DFT results

crystal; space group; case; method; result
TlCdCl3; Pnma; -; r2SCAN+rVV10; "elastic constant C11 35.8 GPa; elastic constant C12 24.0 GPa; elastic constant C13 23.5 GPa; elastic constant C22 50.4 GPa; elastic constant C23 22.5 GPa; elastic constant C33 44.9 GPa"
TaCo₄Au; F-43m, no. 216; 197Au Mössbauer effect; r²SCAN; Au quadrupole splitting 0.00 mm/s
La2MgRhO6; P21/c; -; r2SCAN shifted to the HSE06 gap; "calculated E_onset − Eg 0.07 eV; photon energy hν at the 10 per micron onset of direct absorption 1.59 eV; α_dir(589 nm) 30 per μm; maximum theoretical PV efficiency for a 0.5-micrometer-thick absorber (direct absorption only) 22.3 %"
Ca₂PdP₂; C2/m, no. 12; -; r²SCAN; "abs. cross section per particle volume (small sphere in water, 400–700 nm) 11 μm²/μm³; abs. cross section per particle volume (small sphere in water, 700–1350 nm) 3.8 μm²/μm³"
C₁₀H₈Cl₂I₂N₂Pt; C2/c, no. 15; -; r2SCAN+rVV10; "energy above hull (E_hull) 302 meV per atom; cohesive energy (E_coh) 4.74 eV/atom; calculated density 3.28 g/cm³; heat of formation with spin-orbit effects included -0.055 eV/atom"
AgZn2WO6; C2/m; -; r²SCAN; electron band mass 5.00 mₑ
Hf₂PdPt; Pmn2₁, no. 31; -; r²SCAN; worst-axis resistivity scaling figure of merit ρ0 × λ 19.8 ×10⁻¹⁶ Ω m²
RaAgF₄; I4/mcm, no. 140; -; r²SCAN; "minimum silver–fluorine bond distance d_min 2.09 Å; minimum radium–fluorine bond distance d_min 2.74 Å"